Computed values

[OFR2] SnInCu10 (C2/m, #12): DOS near E_F (about ±0.4 eV) = 0.286 states/eV per atom
[MACE-MPA-0 (machine-learned potential)] Cd2Zn2S3Te (R3m), -3% biaxial strain in the (0001) plane: cell volume per atom = 24 Å³ per atom